Simulation summary

Formula; Symmetry; System; Method; Volume per atom [Å³/atom]
trigonal TiPbCSn; P3m1; at 2 GPa; LDA; 19.1
tetragonal RbInTe2; I4/mcm; -; PET-MAD-S 1.6 (machine-learned potential); 37.2